Calculated properties

Within r²SCAN ΔSCF on r²SCAN+rVV10 geometries, an N atom (in C2H6N; bonded to 2 C, and to Hf of the surface) of the adsorbed product of the step SiH(NMe2)3 → SiH(NMe2)2* + NMe2* on bare monoclinic HfO2(-111) (coverage 0.76 per nm²) (remark: not checked against measurements; the product may have lower forms) is found to have a core-level N 1s binding-energy shift (relative to N bonded to 2 C and Si in gaseous SiH(NMe2)3) of -1.56 eV, an initial-state part of the N 1s shift (relative to N bonded to 2 C and Si in gaseous SiH(NMe2)3) of -0.02 eV and a final-state (screening) part of the N 1s shift (relative to N bonded to 2 C and Si in gaseous SiH(NMe2)3) of -1.54 eV.
Within HSE06 ΔSCF on r²SCAN+rVV10 geometries, an N atom (bonded to 2 H and C, and to Si of the surface; donating an H bond to O) of intact adsorbed (3-aminopropyl)triethoxysilane on amorphous SiO2 with 4.1 F atoms/nm² (coverage 0.69 per nm²) (remark: not checked against measurements; one small patch, and a learned potential made the glass; the surface is metastable, as it has a lower form) is found to have a core-level N 1s binding-energy shift (relative to N bonded to 2 H and C in gaseous APTES) of 1.76 eV.